PbGe3 in No. 115 by PBE → density of states within about 0.4 eV of the Fermi level 0.161 states/eV per atom
HfTaSe4, freestanding sheet, -3% in-plane biaxial strain by PBE → density of states within about 0.4 eV of the Fermi level 0.366 states/eV per atom
Li3Ga2 in No. 166, neutral Ga-on-Li antisite (next to 7 Ga and 7 Li), cell size N_atoms = 35 by PBEsol → density of states within about 0.4 eV of the Fermi level 0.197 states/eV per atom
C14 ScOs2 by r²SCAN → density of states within about 0.4 eV of the Fermi level 0.845 states/eV per atom
VIr3 in No. 139 by AM05 → density of states within about 0.4 eV of the Fermi level 0.805 states/eV per atom
NbWSe3Te in No. 156 by r²SCAN (remark: doubtful) → density of states within about 0.4 eV of the Fermi level 0.451 states/eV per atom
TiVRuC in No. 164, neutral vacancy on the C sublattice (next to 6 V), cell size N_atoms = 32 by r²SCAN → density of states within about 0.4 eV of the Fermi level 0.717 states/eV per atom
Th2AsPTe2 in No. 115 by PBEsol → density of states within about 0.4 eV of the Fermi level 0.283 states/eV per atom, shear modulus (Hill average) 40.12 GPa, Young's modulus (Hill average) 104.1 GPa, energy of mixing from ThAsTe and ThPTe in the P4/nmm structure 5.798 meV/atom, Poisson's ratio (Hill average) 0.298, longitudinal speed of sound in a polycrystal 3.974 km/s